Simulation summary

[DFT (r2SCAN)] Mn2RhAuN (P4/mmm): interband ε2 (0.5 eV) = 24, interband ε2 (0.75 eV) = 18, interband ε2 (1 eV) = 25, interband ε2 (1.25 eV) = 24, interband ε2 (1.5 eV) = 28, interband ε2 (2 eV) = 19
[DFT (r2SCAN)] Pt₆AuAl (P4/mmm): interband ε2 (3 eV) = 12, interband ε2 (5 eV) = 5.1
[DFT (r2SCAN)] CaPd4Si12 (Im-3): interband ε2 (3 eV) = 19, interband ε2 (5 eV) = 7.0
[DFT (r2SCAN)] Ba2Au3As (Fmmm): interband ε2 (0.5 eV) = 13, interband ε2 (0.75 eV) = 24, interband ε2 (1 eV) = 15, interband ε2 (1.25 eV) = 16, interband ε2 (1.5 eV) = 16, interband ε2 (2 eV) = 14
[DFT (r2SCAN)] Rh₅PdGa₆ (Immm): interband ε2 (0.5 eV) = 53, interband ε2 (0.75 eV) = 28, interband ε2 (1 eV) = 21, interband ε2 (1.25 eV) = 19, interband ε2 (1.5 eV) = 17, interband ε2 (2 eV) = 12
[DFT (r2SCAN)] Ca₂Pt₂Ge₃ (Cmcm): interband ε2 (3 eV) = 14, interband ε2 (5 eV) = 7.6
[DFT (r2SCAN)] Mg₁₄GaSi (Amm2): interband ε2 (3 eV) = 4.3, interband ε2 (5 eV) = 0.86
[DFT (r2SCAN)] beta-AuSe (C2/m): interband ε2 (3 eV) = 9.2, interband ε2 (5 eV) = 12
[DFT (r2SCAN)] ScTaB₄ (Immm): interband ε2 (0.5 eV) = 28, interband ε2 (0.75 eV) = 33, interband ε2 (1 eV) = 36, interband ε2 (1.25 eV) = 36, interband ε2 (1.5 eV) = 27, interband ε2 (2 eV) = 21
[DFT (r2SCAN)] Ca₃Al₂Si₄ (C2/m): interband ε2 (0.5 eV) = 12, interband ε2 (0.75 eV) = 10, interband ε2 (1 eV) = 7.7, interband ε2 (1.25 eV) = 12, interband ε2 (1.5 eV) = 23, interband ε2 (2 eV) = 21
[DFT (r2SCAN)] ordered Hg₀.₂Cd₀.₈O (I4/m): interband ε2 (3 eV) = 4.2, interband ε2 (5 eV) = 4.8
[DFT (r2SCAN)] CuAlSe₂ (R3m): interband ε2 (0.5 eV) = 1.5, interband ε2 (0.75 eV) = 0.70, interband ε2 (1 eV) = 0.50, interband ε2 (1.25 eV) = 0.60, interband ε2 (1.5 eV) = 0.73, interband ε2 (2 eV) = 2.4
[DFT (r2SCAN)] HfNb₃ (Immm): interband ε2 (0.5 eV) = 97, interband ε2 (0.75 eV) = 57, interband ε2 (1 eV) = 51, interband ε2 (1.25 eV) = 36, interband ε2 (1.5 eV) = 23, interband ε2 (2 eV) = 12
[DFT (r2SCAN)] LaPt3In3 (P63/m): interband ε2 (3 eV) = 12, interband ε2 (5 eV) = 6.9
[DFT (r2SCAN)] Ta2MoB6 (P6/mmm): interband ε2 (3 eV) = 8.7, interband ε2 (5 eV) = 9.3
[DFT (r2SCAN)] ScMgZnSn (Pmmm): interband ε2 (0.5 eV) = 25, interband ε2 (0.75 eV) = 19, interband ε2 (1 eV) = 22, interband ε2 (1.25 eV) = 22, interband ε2 (1.5 eV) = 20, interband ε2 (2 eV) = 27